DFT results

monoclinic CaAlSn5 in C2/m was studied in r2SCAN meta-GGA, where its magnetization M equals 0.00 μB/atom.
Ba4Gd3Y5O15 in Pm was studied in r2SCAN meta-GGA, where its magnetization M equals 0.00 μB/atom.
Within r²SCAN+rVV10, HfTiSe3 in C2/m is found to have a formation energy of -1.44 eV atom⁻¹.
Within r2SCAN meta-GGA, monoclinic Cu2IrO5 in C2/c is found to have a maximum magnetic moment on an individual atom of 0.57 μB, a μ0M of 0.09 T, an abs((N_↑ − N_↓)/(N_↑ + N_↓)) at EF of 24 % and an energy by which FM order is favored over the best competing order of -27 meV per magnetic atom.
Within r2SCAN meta-GGA, orthorhombic Be3WN4 in Pmn21 is found to have a mean atomic volume of 8.9 Å3/atom.
Within r²SCAN+rVV10, IrSb2O5 in Pc is found to have a mean atomic volume of 12.3 Å3/atom.
orthorhombic potassium copper trichloride in Cmcm was studied in r²SCAN+U, where its G equals 9 GPa and its Young's modulus E equals 25 GPa.
Within r2SCAN meta-GGA, orthorhombic CaZnUO5 in Pnma is found to have a formation energy of -2.87 eV atom⁻¹.
tetragonal BaCu2O3 in P43212 was studied in r²SCAN+U, where its maximum magnetic moment on an individual atom equals 0.61 μB, its μ0M equals 0.00 T and its energy by which FM order is favored over the best competing order equals -49 meV per magnetic atom.
rhombohedral Cs2RbAg3Bi2 in R-3m was studied in r2SCAN meta-GGA, where its formation energy equals -0.32 eV atom⁻¹.
rhombohedral TiNb4S8 in R3m was studied in r2SCAN meta-GGA, where its bulk modulus B equals 92 GPa.
ThMo2Tc3O14 in R-3m was studied in r²SCAN+U, where its magnetization M equals 0.00 μB/atom.
Within r²SCAN+rVV10, cubic FLiBe in Fd-3m is found to have a direction-averaged CLTE at 300 K (full QHA with r2SCAN) of 24.5 ppm/K and a fraction of the positive contribution to thermal expansion canceled by modes with negative Grüneisen parameters at 300 K (r2SCAN) of 0.00 %.
Within HSE06 hybrid DFT, CdZnB2As4 in I-42m is found to have a calculated band gap of 0.00 eV.
monoclinic CuCrTiO4 in Cm was studied in r²SCAN+U, where its mean atomic volume equals 10.9 Å3/atom.
VCu2Bi in Pm was studied in r²SCAN+rVV10, where its mean atomic volume equals 17.0 Å3/atom.
Within r²SCAN+rVV10, triclinic GaCl2F in P-1 is found to have a calculated minimum direct energy gap of 3.47 eV.
Ta4Si in Fmmm was studied in r2SCAN meta-GGA, where its magnetization M equals 0.00 μB/atom.
Within r2SCAN meta-GGA, the (100) surface of BaLa3Y2ScHfO12 in P21 is found to have a surface energy of 1.19 J m-2.
Within r2SCAN meta-GGA, the (11-1) surface plane of monoclinic ordered In0.25Al0.75N in Cm is found to have a surface energy of 1.94 J m-2.
monoclinic ordered Mg0.8Hg0.2O in P21/m was studied in r²SCAN+rVV10, where its formation energy equals -2.46 eV atom⁻¹.
Within r2SCAN meta-GGA, orthorhombic SrCrCoPdP3 in Cmcm is found to have a mass per unit volume of 5.52 g cm⁻³, an energy above the convex hull of competing phases of 189 meV/atom, a cohesion energy of 4.08 eV atom⁻¹ and a N(EF) of 0.53 per eV per atom.
Within r²SCAN+U+rVV10, monoclinic Nb2VO7 in P21/c (remark: the magnetic order is undecided) is found to have a magnetization M of 0.10 μB/atom.
Within r2SCAN meta-GGA, orthorhombic Ba2HfIrO6 in Cmmm is found to have a formation energy of -2.50 eV atom⁻¹.